DFT results

- β-cristobalite silicon dioxide (Fd-3m), -1% (110) biaxial strain: PW91 ΔE vs. the undeformed cell 2.593 meV/atom, average in-plane stress (tensile positive) -2.366 GPa
- M'-yttrium tantalate (P2/c), -1.5% (001) biaxial strain: DFT-LDA ΔE vs. the undeformed cell 5.333 meV/atom, average in-plane stress (tensile positive) -4.978 GPa
- Zr2HfO6 (C2), -1% [001] uniaxial strain: DFT (PBE) ΔE vs. the undeformed cell 0.285 meV/atom, applied uniaxial stress (σ > 0 for tension) -0.332 GPa
- Ti9Nb (P-6m2), +1.5% uniaxial strain along [0001]: PET-MAD-S 1.6 (machine-learned potential) ΔE vs. the undeformed cell 1.900 meV/atom, applied uniaxial stress (σ > 0 for tension) 2.275 GPa
- MoTiS4 (P-6m2), +0.75% [1-100] uniaxial strain: DFT-LDA ΔE vs. the undeformed cell 0.586 meV/atom, applied uniaxial stress (σ > 0 for tension) 1.373 GPa
- Ga2Cu9Au (P3m1), -0.8% (0001) biaxial strain: DFT (PBE) ΔE vs. the undeformed cell 1.142 meV/atom, average in-plane stress (tensile positive) -1.446 GPa
- 2H-tungsten diselenide (P63/mmc), ε_biax = +3.6% in the (0001) plane, all other strains zero: PET-OMat-S+D3(BJ) (machine-learned potential) ΔE vs. the undeformed cell 34.67 meV/atom, average in-plane stress (tensile positive) 7.227 GPa
- ordered Ga0.5In0.5As0.5Sb0.5 (R3m), +4.5% [0001] uniaxial strain: PBEsol+D3(BJ) ΔE vs. the undeformed cell 16.06 meV/atom, applied uniaxial stress (σ > 0 for tension) 4.307 GPa
- Ca2Ge (Pnma), -1.5% biaxial strain in the (001) plane: DFT (PBEsol) ΔE vs. the undeformed cell 2.843 meV/atom, average in-plane stress (tensile positive) -1.040 GPa
- ordered Ga0.75Al0.25N (P3m1), -2.25% [0001] uniaxial strain: DFT (PBE) ΔE vs. the undeformed cell 6.114 meV/atom, applied uniaxial stress (σ > 0 for tension) -7.411 GPa
- wurtzite AlN (P63mc), -1.5% biaxial strain in the (0001) plane: revPBE+D3(BJ) ΔE vs. the undeformed cell 7.014 meV/atom, average in-plane stress (tensile positive) -7.359 GPa
- Ag2MgGeTe4 (I-4), -0.8% (001) biaxial strain: DFT (PBEsol) ΔE vs. the undeformed cell 0.543 meV/atom, average in-plane stress (tensile positive) -0.334 GPa
- berlinite (AlPO4) (P3121), -1.5% uniaxial strain along [11-20]: DFT (PBEsol) ΔE vs. the undeformed cell 0.685 meV/atom, applied uniaxial stress (σ > 0 for tension) -0.765 GPa
- TiSnSrBaO6 (Pmmm), [001] axis strained by +1.5%, remaining dimensions unchanged: DFT (PBEsol) ΔE vs. the undeformed cell 2.514 meV/atom, applied uniaxial stress (σ > 0 for tension) 4.447 GPa
- HfWS4 (P-6m2), -0.8% (0001) biaxial strain: rev-vdW-DF2 ΔE vs. the undeformed cell 2.032 meV/atom, average in-plane stress (tensile positive) -1.958 GPa
- ordered Mg0.625Zn0.375O (R3m), -2.25% (0001) biaxial strain: PET-OMAD-S+D3(BJ) (machine-learned potential) ΔE vs. the undeformed cell 11.62 meV/atom, average in-plane stress (tensile positive) -9.071 GPa
- ordered Mg0.75Zn0.25O (Pm-3m), +2% (001) biaxial strain: DFT-LDA ΔE vs. the undeformed cell 7.036 meV/atom, average in-plane stress (tensile positive) 5.800 GPa
- MgGaInO4 (R3m), ε_biax = +3% in the (0001) plane, all other strains zero: DFT (PBEsol) ΔE vs. the undeformed cell 21.69 meV/atom, average in-plane stress (tensile positive) 9.572 GPa
- YAl3O6 (C2/m), -0.75% biaxial strain in the (001) plane: MACE-MPA-0 (machine-learned potential) ΔE vs. the undeformed cell 1.369 meV/atom, average in-plane stress (tensile positive) -2.527 GPa
- SnPb4S3Te2 (I4mm), [110] axis strained by +2%, remaining dimensions unchanged: PET-MAD-S 1.6 (machine-learned potential) ΔE vs. the undeformed cell 3.674 meV/atom, applied uniaxial stress (σ > 0 for tension) 1.923 GPa
- In2GaAlO6 (Cm), -2% uniaxial strain along [010]: MACE-MPA-0+D3(BJ) (machine-learned potential) ΔE vs. the undeformed cell 3.213 meV/atom, applied uniaxial stress (σ > 0 for tension) -4.486 GPa
- HgSiN2 (P3m1), +1.2% (11-20) biaxial strain: MACE-MPA-0 (machine-learned potential) ΔE vs. the undeformed cell 3.760 meV/atom, average in-plane stress (tensile positive) 3.992 GPa
- Ni2GeSi (Pmm2), +1.6% uniaxial strain along [100]: PET-OMat-S (machine-learned potential) ΔE vs. the undeformed cell 0.190 meV/atom, applied uniaxial stress (σ > 0 for tension) 0.319 GPa
- WSSe, sheet, +0.8% biaxial strain in its plane: Stillinger-Weber (force field) ΔE vs. the undeformed cell 1.802 meV/atom, average in-plane stress (tensile positive) 1.182 N/m
- Hf6S10TeSe, freestanding sheet, in-plane εxx = εyy = +2%: PET-OMat-S (machine-learned potential) ΔE vs. the undeformed cell 8.475 meV/atom, average in-plane stress (tensile positive) 1.666 N/m
- Na3LiS4 (P-6m2), -3% uniaxial strain along [0001], other dimensions held: DFT (PBE) ΔE vs. the undeformed cell 3.645 meV/atom, applied uniaxial stress (σ > 0 for tension) -1.641 GPa
- SrTiO3 (STO) (P4/mbm), +1.6% (110) biaxial strain: DFT (PBEsol) ΔE vs. the undeformed cell 6.657 meV/atom, average in-plane stress (tensile positive) 5.745 GPa
- CaF2 (Fm-3m), +1.5% uniaxial strain along [110], other dimensions held: r2SCAN meta-GGA ΔE vs. the undeformed cell 0.871 meV/atom, applied uniaxial stress (σ > 0 for tension) 2.091 GPa
- Zn5MgO6 (P3m1), -3% [1-100] uniaxial strain: PET-MAD-S 1.6 (machine-learned potential) ΔE vs. the undeformed cell 3.881 meV/atom, applied uniaxial stress (σ > 0 for tension) -3.413 GPa
- GeO2 (germania) (I-4m2), +1% (100) biaxial strain: DFT (PBE) ΔE vs. the undeformed cell 0.342 meV/atom, average in-plane stress (tensile positive) 0.443 GPa
- ZnSnMg6Se8 (C2/m), -2% (001) biaxial strain: DFT (PBE) ΔE vs. the undeformed cell 6.669 meV/atom, average in-plane stress (tensile positive) -2.512 GPa
- Cd2MgSeTe2 (Cm), -1.5% [010] uniaxial strain: r2SCAN+D4 ΔE vs. the undeformed cell 0.954 meV/atom, applied uniaxial stress (σ > 0 for tension) -0.608 GPa